Q: What does r2SCAN+rVV10 on rescaled r2SCAN geometries give for P bound to the Ta vacancy in hexagonal tantalum mononitride [P-62m] (most stable of the nonequivalent Ta vacancy sites, P neighboring 3 N) (remark: not checked against measurements; the small cell strains the interstitial, raising its energy; includes the vacancy's move to another kind of site)?
A: The binding energy of interstitial P to the vacancy (positive if they attract, without zero-point energy) is 3.87 eV and the binding energy of interstitial P to the vacancy (positive if they attract, with zero-point energy from r2SCAN) is 3.89 eV.

Task: estimate the r2SCAN+rVV10 on rescaled r2SCAN geometries result for P trapped at a vacancy in W [Pm-3n] (the lowest of the inequivalent W sites, P next to 10 W) (remark: not checked against measurements).
Answer: binding energy of interstitial P to the vacancy (positive if they attract, without zero-point energy) 6.91 eV and binding energy of interstitial P to the vacancy (positive if they attract, with zero-point energy from r2SCAN) 6.95 eV